Simulation summary

formula; space group; system; theory; remark; result
YAl3N4; Cm; Pd on Al's site, an ordered alloy, on the 2a site with 4 N neighbours at a mean 1.95 Å; r2SCAN; -; "nearest-neighbor Pd-N distance (charge state +3) 1.82 angstrom; off-center displacement of Pd (charge state +3) 0.60 angstrom; nearest-neighbor Pd-N distance (charge state +2) 1.94 angstrom; off-center displacement of Pd (charge state +2) 0.79 angstrom; nearest-neighbor Pd-N distance (charge state 0) 1.98 angstrom; off-center displacement of Pd (charge state 0) 0.21 angstrom"
InGaZnO4 (amorphous, quench rate = 3 K/ps); -; "Ga atom (bonded to 4 O; 3.13 Å from the defect) at an O vacancy (charge +2; the missing O was bonded to 1 In and 1 Ga; nearest metals In at 2.3 Å, Zn at 2.9 Å, Ga at 3.1 Å, In at 3.2 Å and In at 3.3 Å)"; LAK on r2SCAN geometries; "such values missed their lab check; a learned potential made the glass; includes a lasting rearrangement of the glass"; gallium-71 quadrupolar coupling C_Q 21.7 MHz
the reaction H2* + F* → HF* + H* on Al/Ru-terminated RuAl(110); -; -; harmonic transition-state theory on RPBE//rev-vdW-DF2; "DFT didn't follow the whole path; the saddle is mainly another motion than the bond's breaking"; "log10(k_f/s⁻¹) at 200 °C, per site at unit coverages 4.2; log10(k_f/s⁻¹) at 300 °C, per site at unit coverages 5.7; log10(k_f/s⁻¹) at 400 °C, per site at unit coverages 6.8; log₁₀(k_−1/s⁻¹), reverse step, per site with θ = 1 for each reacting adsorbate, T = 300 °C 9.7"
hydroxylated monoclinic HfO2(-111) surface bearing 2.3 terminal OH and 2.3 bridging OH per nm²; -; "reaction O-SiH(NMe2)2* + H2O → O-SiH(NMe2)(OH)* + HNMe2 (co-reactant's ligand exchange; following O-H* + SiH(NMe2)3 → O-SiH(NMe2)2* + HNMe2; the grafted Si is bonded to one O of the surface), simulation cell of area 1.31 nm²"; transition-state theory on rev-vdW-DF2//r2SCAN+rVV10; "r2SCAN+rVV10 missed its lab check on barriers; a higher saddle may lie on the way; the barrier may be largely the molecule's release from another site"; "base-10 logarithm of the forward reaction rate (s⁻¹ per vacant site) for the gaseous reactant at 1 Torr and 300 °C 2.3; base-10 logarithm of the forward reaction rate (s⁻¹ per vacant site) for the gaseous reactant at 1 Torr and 400 °C 2.1; base-10 log of the elementary-step rate constant, in s⁻¹, from the adsorbed initial state at 100 °C -1.6; base-10 log of the elementary-step rate constant, in s⁻¹, from the adsorbed initial state at 200 °C 1.3; base-10 log of the elementary-step rate constant, in s⁻¹, from the adsorbed initial state at 300 °C 3.1; base-10 log of the elementary-step rate constant, in s⁻¹, from the adsorbed initial state at 400 °C 4.4"
tetragonal ZrO2; -; Si_Zr center, Δμ_i = 0 for all elements, relative to the elemental phases; HSE06; "a hybrid suits this metal reservoir poorly; not checked against measurements"; defect formation energy of the -2 charge state for E_F at the valence band edge 14.20 eV
second saddle point on the hydrolysis pathway of the Si-N bond of SiF3-N(SiH3)2, a Si3N4 cluster model, in water; -; "6 further explicit waters, in pure water, associative path; at this point: H transfer"; ωB97M-V/SMD//B3LYP-D4; -; "Wiberg bond order (WBO) of the silicon–nitrogen bond to the leaving group 0.73; IAO partial charge of the central Si 1.97 e; IAO atomic charge on the departing N atom -1.33 e"
zero-bias junction of w-Al0.67Sc0.33N(0001) with Ti-terminated TiN(111) on both sides; -; 8 cation planes thick, ordered alloy with zigzag chains of the rarer cation, rock-salt TiN strained to fit the film, abrupt single-domain model, polarized from bottom to top, with one added N atom in the bottom electrode, one per 55 Å², neutral cell; r2SCAN+rVV10; "not checked against measurements; the electrode is strained by up to 5.6%; an electrode reconstructed; the added atom left the layer that it was put in"; "closest N–Ti separation for the added N after ionic relaxation 1.89 angstrom; distance from the added N to the nearest N (after relaxation) 1.30 Å"
saturated AlN(10-10) with one Al–NH2 bond per topmost Al and one N–H bond per topmost N; -; "band of the Al-N stretch of NH2 bonded to Al (mixed with the motion of the slab's own bonds; the lower in wavenumber of 2 such; 5 modes per cell) at the reacting site before the step N-H* + MoO2Cl2 → N-MoO2Cl* + HCl, simulation cell of 0.9 nm²"; rev-vdW-DF2; -; harmonic freq. (intensity-weighted avg.) 696 cm⁻¹
chlorinated α-Al2O3(0001), with 5.1 terminal Cl and 5.1 bridging OH per nm²; -; reaction O-H* + SiH2(NEt2)2 → O-SiH2(NEt2)* + HNEt2 (first ligand exchange), 1.37 nm² cell; RPBE//r2SCAN+rVV10; not checked against measurements; "binding energy before reaction (negative if bound) 0.60 eV; energy of the separated products relative to the separated reactants 1.44 eV; reaction energy for the lowest-energy site found, between separated reactants and separated products 1.42 eV; energy change from separated reactants to products still adsorbed on the surface 1.83 eV; desorption energy of the gas-phase product -0.39 eV"
a 6-atom Zn cluster on Al(111); -; lowest form found, unreacted with the surface; RPBE; "the same calculation in r2SCAN+rVV10 missed its lab check; a larger cell may hold a lower, longer shape"; "energy gain per atom on clustering of isolated adatoms (positive if clustering is favorable) 0.22 eV; binding energy of one atom to the rest of the adsorbed cluster, relative to an isolated adatom (positive if bound) 0.29 eV; per-atom energy with the bulk metal as zero 0.10 eV; E_b/n relative to isolated gas-phase atoms (positive = bound) 0.64 eV; E_4 + E_2 − E_N (adsorbed clusters, N the total number of atoms) 0.40 eV; E_3 + E_3 − E_N (adsorbed clusters, N the total number of atoms) 0.39 eV"
a-Ga-Zn-O (cation ratio Ga:Zn = 2:1); -; "O atom (bonded to 1 Ga and 2 Zn; 2.75 Å from the defect) at an O vacancy holding two H (charge 0; as two H on metals; the missing O was bonded to 2 Ga and 1 Zn; nearest metals Ga at 2.0 Å, Zn at 2.0 Å, Ga at 2.3 Å, Ga at 3.2 Å and Ga at 3.2 Å)"; HSE06 on r2SCAN geometries; "such values missed their lab check; a learned potential made the glass"; ¹⁷O quadrupolar coupling constant C_Q 5.03 MHz
polar orthorhombic (Pca21) ZrO2 with Ce on 6.25% of the cation sites; -; (001) film at +3% biaxial strain, one quasi-random Zr30Ce2O64 cell, uniform polarization reversal through the tetragonal structure; r2SCAN; "not checked against measurements; the tetragonal structure is no minimum here, so the path may pass by others"; "ΔE(reversed − initial), same dopant site occupancy 2.8 meV per formula unit; spontaneous polarisation along c, taken as half the switched charge 33.9 μC/cm2"